compound, space group, theory, ε′(633 nm), ε″(633 nm)
ScMg2Zr, "P4/mmm, tetragonal", r²SCAN, -2.7, 26
LaPd2Si, "Cmcm, orthorhombic", r²SCAN, -3.9, 14
Sc4GeTe2Se, "P2/m, monoclinic", r²SCAN, 5.5, 11
Sc3AuAl2, P4/mmm, r²SCAN, -2.3, 21
BaMn2Sn2, "I4/mmm, tetragonal", r²SCAN, 6.2, 20
SrCa8Pd6, "R-3, rhombohedral", r²SCAN, -7.0, 9.5
Hf2Ni6Al, "P-3m1, trigonal", r²SCAN, -4.6, 24
Mg2AgAu5, "Pbam, orthorhombic", r²SCAN, -13, 7.1